When Na3Mg2BiO6 in C2/m is calculated with PBEsol, the computed largest energy gap near the Fermi level is 2.679 eV and the computed energy separation between the highest filled and lowest empty states is 2.036 eV.
We ran OFR2 on Ga3AlSe4 in P3m1 and found that its computed largest energy gap near the Fermi level is 1.168 eV and its computed energy separation between the highest filled and lowest empty states is 1.168 eV.
We ran PBEsol on O replacing F (O_F) (site 4 of 6) in InCrBF6 in P1 (O doping level: 16.7%) and found that its computed largest energy gap near the Fermi level is 0.863 eV and its computed energy separation between the highest filled and lowest empty states is 0.863 eV.
When S replacing O (S_O) (5-fold site) in Rb2Sb2Al2O7 in P-3m1 (1 of 14 replaced) is calculated with LAK, the computed largest energy gap near the Fermi level is 3.554 eV and the computed energy separation between the highest filled and lowest empty states is 3.554 eV.
When Pb8SSe7 in Pmmm is calculated with r²SCAN, the computed largest energy gap near the Fermi level is 0.635 eV and the computed energy separation between the highest filled and lowest empty states is 0.635 eV.
When a neutral Cu vacancy in Ba2CuF6 in Cmce (36-atom cell) is calculated with r2SCAN+rVV10 (remark: doubtful: the moment doesn't fit the electron count, so bands are partly filled on this k-mesh), the computed largest energy gap near the Fermi level is 4.449 eV and the computed energy separation between the highest filled and lowest empty states is 0.000 eV.
We ran PBEsol on I replacing S (I_S) in a sheet of WSTe (1 of 12 replaced) and found that its computed largest energy gap near the Fermi level is 1.060 eV and its computed energy separation between the highest filled and lowest empty states is 0.000 eV.
When neutral antisite Na on the Tl sublattice (Na_Tl) in Na2LiTlCl6 in R3 (40 atoms per supercell) is calculated with HSE06, the computed largest energy gap near the Fermi level is 3.461 eV, the computed energy separation between the highest filled and lowest empty states is 1.905 eV, the net magnetic moment of the simulation cell (spin only) is 2 μB and the maximum atom-resolved spin moment is 0.465 μB.
When Li replacing Sc (Li_Sc) in wolframite-type ScTaO4 (1 of 4 replaced) is calculated with HSE06, the computed largest energy gap near the Fermi level is 3.269 eV, the computed energy separation between the highest filled and lowest empty states is 1.843 eV and the maximum atom-resolved spin moment is 0.714 μB.
We ran HSE12 on As replacing S (As_S) in a sheet of SnSSe (1 of 12 replaced) and found that its computed largest energy gap near the Fermi level is 1.317 eV, its computed energy separation between the highest filled and lowest empty states is 1.317 eV, its net magnetic moment of the simulation cell (spin only) is 1 μB and its maximum atom-resolved spin moment is 0.454 μB.
When Ga4Al4NP7 in Cm is calculated with HISS, the computed largest energy gap near the Fermi level is 1.404 eV and the computed energy separation between the highest filled and lowest empty states is 1.404 eV.
We ran r²SCAN on As replacing Te (As_Te) in W2Se3Te in P2/m (1 of 4 replaced) (remark: doubtful: the moment doesn't fit the electron count, so bands are partly filled on this k-mesh) and found that its computed largest energy gap near the Fermi level is 0.824 eV and its computed energy separation between the highest filled and lowest empty states is 0.000 eV.